Formula, System, Method, Remark, Result
amorphous ZnSnO3, "reaction Sn-O + H2 → Sn-H + H-O of one molecule with one Sn-O bond, at one 2.09 Å bond picked as typical, with the attacked Sn bonded to 6 O, and the leaving O to 2 Sn and 1 Zn at angles of 98° and 108° to the bond, at the transition state", r2SCAN+rVV10, a learned potential made the glass; other bonds change too; reducing the cations instead may be far more favourable, imaginary wavenumber ν̃‡ with the spectator glass atoms fixed 602 cm-1; leaving-group distance d(Sn–O_lg) at the attacked Sn 2.73 Å; distance between the attacked Sn and the attacking H of the molecule 2.12 Å; attacking hydrogen–transferred hydrogen separation 0.87 Å; separation between the departing oxygen and the hydrogen being transferred 1.31 Å
glassy GeSe2, "reaction Se-Se + HBr → Se-Br + H-Se of one molecule with one Se-Se bond, at one 2.34 Å bond picked as typical, with the attacked Se bonded to 1 Se and 1 Ge, and the leaving Se to 1 Se and 1 Ge at an angle of 102° to the bond, at the transition state", r2SCAN+rVV10, a learned potential made the glass; the highest of 2 saddles; the attacked bond doesn't fully break, "imaginary wavenumber ν̃‡ with the spectator glass atoms fixed 646 cm-1; internuclear distance r(Se–Se), attacked atom to leaving atom 2.36 Å; distance between the attacked Se and the Br of the molecule 3.74 Å; distance between the attacking molecule's bromine and the transferring hydrogen 2.31 Å; separation between the departing selenium and the hydrogen being transferred 1.51 Å"
glassy Ga2O3, "reaction Ga-O + HF → Ga-F + H-O of one molecule with one Ga-O bond, at one 1.84 Å bond picked for a low transition state, with the attacked Ga bonded to 4 O, and the leaving O to 3 Ga at angles of 94° and 118° to the bond, at the transition state", r2SCAN+rVV10, a learned potential made the glass; the attacked bond doesn't fully break, imaginary wavenumber ν̃‡ with the spectator glass atoms fixed 161 cm-1; leaving-group distance d(Ga–O_lg) at the attacked Ga 1.92 Å; distance between the attacked Ga and the F of the molecule 2.25 Å; distance between the attacking molecule's fluorine and the transferring hydrogen 1.11 Å; separation between the departing oxygen and the hydrogen being transferred 1.25 Å
amorphous TiO2, "reaction Ti-O + CH3OH → Ti-OCH3 + H-O of one molecule with one Ti-O bond, at one 1.97 Å bond picked as typical, with the attacked Ti bonded to 6 O, and the leaving O to 3 Ti at angles of 102° and 145° to the bond, at the transition state", r2SCAN+rVV10, a learned potential made the glass; other bonds change too; the attacked bond doesn't fully break, imaginary wavenumber ν̃‡ with the spectator glass atoms fixed 889 cm-1; leaving-group distance d(Ti–O_lg) at the attacked Ti 2.05 Å; distance between the attacked Ti and the O of the molecule 2.13 Å; distance between the attacking molecule's oxygen and the transferring hydrogen 1.14 Å; separation between the departing oxygen and the hydrogen being transferred 1.30 Å
glassy Ta2O5, "reaction Ta-O + H2S → Ta-SH + H-O of one molecule with one Ta-O bond, at one 1.9 Å bond picked as typical, with the attacked Ta bonded to 6 O, and the leaving O to 2 Ta at an angle of 141° to the bond, at the transition state", r2SCAN+rVV10, a learned potential made the glass; other bonds change too; the attacked bond doesn't fully break, imaginary wavenumber ν̃‡ with the spectator glass atoms fixed 563 cm-1; leaving-group distance d(Ta–O_lg) at the attacked Ta 1.99 Å; distance between the attacked Ta and the S of the molecule 2.53 Å; distance between the attacking molecule's sulfur and the transferring hydrogen 1.50 Å; separation between the departing oxygen and the hydrogen being transferred 1.33 Å
glassy As2Se3, "reaction Se-Se + H2 → Se-H + H-Se of one molecule with one Se-Se bond, at one 2.36 Å bond picked as typical, with the attacked Se bonded to 1 Se and 1 As, and the leaving Se to 1 Se and 1 As at an angle of 97° to the bond, at the transition state", r2SCAN+rVV10, a learned potential made the glass; other bonds change too, "imaginary wavenumber ν̃‡ with the spectator glass atoms fixed 225 cm-1; internuclear distance r(Se–Se), attacked atom to leaving atom 4.08 Å; distance between the attacked Se and the attacking H of the molecule 1.96 Å; attacking hydrogen–transferred hydrogen separation 0.83 Å; separation between the departing selenium and the hydrogen being transferred 2.04 Å"
amorphous Nb2O5, "reaction Nb-O + H2S → Nb-SH + H-O of one molecule with one Nb-O bond, at one 2.01 Å bond picked for a low transition state, with the attacked Nb bonded to 5 O, and the leaving O to 2 Nb at an angle of 151° to the bond, at the transition state", r2SCAN+rVV10, a learned potential made the glass; other bonds change too; the attacked bond doesn't fully break, imaginary wavenumber ν̃‡ with the spectator glass atoms fixed 751 cm-1; leaving-group distance d(Nb–O_lg) at the attacked Nb 2.11 Å; distance between the attacked Nb and the S of the molecule 3.01 Å; distance between the attacking molecule's sulfur and the transferring hydrogen 1.52 Å; separation between the departing oxygen and the hydrogen being transferred 1.36 Å
glassy WO3, "reaction W-O + HCl → W-Cl + H-O of one molecule with one W-O bond, at one 1.81 Å bond picked as typical, with the attacked W bonded to 4 O, and the leaving O to 2 W at an angle of 124° to the bond, at the transition state", r2SCAN+rVV10, "a learned potential made the glass; its cells are open ones, with large voids; the attacked bond doesn't fully break", imaginary wavenumber ν̃‡ with the spectator glass atoms fixed 737 cm-1; leaving-group distance d(W–O_lg) at the attacked W 1.93 Å; distance between the attacked W and the Cl of the molecule 2.65 Å; distance between the attacking molecule's chlorine and the transferring hydrogen 1.50 Å; separation between the departing oxygen and the hydrogen being transferred 1.26 Å
glassy La2O3, "reaction La-O + NH3 → La-NH2 + H-O of one molecule with one La-O bond, at one 2.55 Å bond picked for a low transition state, with the attacked La bonded to 6 O, and the leaving O to 4 La at angles of 89°, 94° and 122° to the bond, at the transition state", r2SCAN+rVV10, a learned potential made the glass; other bonds change too; the attacked bond doesn't fully break, imaginary wavenumber ν̃‡ with the spectator glass atoms fixed 804 cm-1; leaving-group distance d(La–O_lg) at the attacked La 2.46 Å; distance between the attacked La and the N of the molecule 3.08 Å; distance between the attacking molecule's nitrogen and the transferring hydrogen 1.24 Å; separation between the departing oxygen and the hydrogen being transferred 1.30 Å
glassy SnO2, "reaction Sn-O + H2 → Sn-H + H-O of one molecule with one Sn-O bond, at one 2.03 Å bond picked as typical, with the attacked Sn bonded to 6 O, and the leaving O to 3 Sn at angles of 107° and 127° to the bond, at the transition state", r2SCAN+rVV10, a learned potential made the glass; reducing the cations instead may be far more favourable; the attacked bond doesn't fully break, imaginary wavenumber ν̃‡ with the spectator glass atoms fixed 1118 cm-1; leaving-group distance d(Sn–O_lg) at the attacked Sn 2.26 Å; distance between the attacked Sn and the attacking H of the molecule 2.03 Å; attacking hydrogen–transferred hydrogen separation 1.10 Å; separation between the departing oxygen and the hydrogen being transferred 1.15 Å
H-free a-SiO_xC_y with 9 at.% C (cell composition Si42C10O64), "reaction Si-C + CH3OH → Si-OCH3 + H-C of one molecule with one Si-C bond, at one 1.92 Å bond picked as typical, with the attacked Si bonded to 2 O and 2 C, and the leaving C to 4 Si at angles of 100°, 110° and 113° to the bond, at the transition state", r2SCAN+rVV10, the glass is a bond-switching model, imaginary wavenumber ν̃‡ with the spectator glass atoms fixed 668 cm-1; leaving-group distance d(Si–C_lg) at the attacked Si 2.34 Å; distance between the attacked Si and the O of the molecule 1.71 Å; distance between the attacking molecule's oxygen and the transferring hydrogen 1.34 Å; separation between the departing carbon and the hydrogen being transferred 1.25 Å